optB86b-vdW on r2SCAN geometries gives dissolved Ru in ZrC [Fm-3m] (rich limits set by the pure elements or spontaneous vacancies, ignoring other compounds) (remark: the same calculation in r2SCAN missed its lab check; this route is in doubt) a Q (V_Zr mechanism, equilibrium, Zr-rich, from the most stable site) of 10.42 eV and a Q (V_Zr mechanism, equilibrium, C-rich, from the most stable site) of 9.23 eV.
optB86b-vdW on r2SCAN geometries gives Co solute in ZrB₂ [P6/mmm, #191] (chemical potentials bounded by the elemental phases or spontaneous vacancy formation, competing compounds not considered) (remark: the same calculation in r2SCAN missed its lab check; may not be converged with the cell's size; this route is in doubt) a Q (V_Zr mechanism, equilibrium, Zr-rich, from the most stable site) of 13.11 eV and a Q (V_Zr mechanism, equilibrium, B-rich, from the most stable site) of 6.46 eV.